First-principles data

Compound, Symmetry, Case, Functional, Remark, Result
ZnMgO2, Pmc2_1, "molybdenum substituting for zinc (MoZn), ordered alloy", DFT (r2SCAN), the spin is unsure, "N_unpaired (q = +4) 0.0; N_unpaired (q = +3) 1; N_unpaired (q = +2) 2; local magnetic moment on the Mo atom in charge state +3, within its PAW sphere 0.83 μB; local magnetic moment on the Mo atom in charge state +2, within its PAW sphere 1.65 μB"
rhombohedral AlF3, -, bromine substituting for fluorine (BrF), DFT (r2SCAN), -, "N_unpaired (q = +3) 1; N_unpaired (q = +2) 0.0; N_unpaired (q = +1) 1; N_unpaired (q = 0) 0.0; local magnetic moment on the Br atom in charge state +3, within its PAW sphere 0.56 μB; local magnetic moment on the Br atom in charge state +1, within its PAW sphere 0.61 μB"
cubic Sc2O3, Ia-3, palladium interstitial (Pd_i), DFT (r2SCAN), the spin is unsure; a lower state may be missing, "N_unpaired (q = +4) 0.0; N_unpaired (q = +3) 1; N_unpaired (q = +2) 2; N_unpaired (q = +1) 1; N_unpaired (q = 0) 0.0; local magnetic moment on the Pd atom in charge state +3, within its PAW sphere 0.51 μB"
wurtzite CdS, P63mc, Pt on Cd's site, r²SCAN+rVV10, the spin is unsure, "N_unpaired (q = 0) 2; N_unpaired (q = -1) 1; local magnetic moment on the Pt atom in charge state 0, within its PAW sphere 0.99 μB; local magnetic moment on the Pt atom in charge state -1, within its PAW sphere 0.49 μB"